Simulation summary

Ga2 Ge1 O5 [Pbam, No. 55] by hybrid DFT (HSE06) → net magnetic moment μ 0.0 μB per atom
Ni2 O12 Ru1 W3 [Cmm2, No. 35] by DFT (r2SCAN) → net magnetic moment μ 0.0 μB per atom
As1 O4 Ta1 [Cc, No. 9] by DFT (r2SCAN) → net magnetic moment μ 0.0 μB per atom
Al2 C1 Ta3 [P4132, No. 213] by DFT (r2SCAN) → net magnetic moment μ 0.0 μB per atom
Ac1 Ir1 O3 [Pnma, No. 62] by r²SCAN+rVV10 → net magnetic moment μ 0.0 μB per atom
H32 I7 Mn1 N8 O32 [P-4, No. 81] by HSE06+D3 → net magnetic moment μ 0.0 μB per atom
Cu2Al2Si3P4Se4 [P-4] by HSEsol → net magnetic moment μ 0.0 μB per atom
Cu1 O2 Ra1 [P4/mmm, No. 123] by r²SCAN+U → net magnetic moment μ 0.0 μB per atom
Au1 Ir1 Sn2 [P-3m1, No. 164] by r²SCAN+rVV10 → net magnetic moment μ 0.0 μB per atom
ScMg5 [Cmmm] by DFT (r2SCAN) → net magnetic moment μ 0.0 μB per atom
InSn2Te2Br [Cmcm] by r²SCAN+rVV10 → net magnetic moment μ 0.0 μB per atom
Cu2 Li4 P1 Sb1 [Pmn21, No. 31] by DFT (r2SCAN) → net magnetic moment μ 0.0 μB per atom
Cd4 Ge1 Mg4 Se16 Zn7 [I-4, No. 82] by DFT (r2SCAN) → net magnetic moment μ 0.0 μB per atom
Cu1 Li2 N1 [P-3m1, No. 164] by DFT (r2SCAN) → net magnetic moment μ 0.0 μB per atom
Lu2 O7 Si2 [P43212, No. 96] by DFT (r2SCAN) → net magnetic moment μ 0.0 μB per atom
Ga2 Ni1 Pt4 [Ibam, No. 72] by DFT (r2SCAN) (remark: the magnetic order is undecided) → net magnetic moment μ 0.1 μB per atom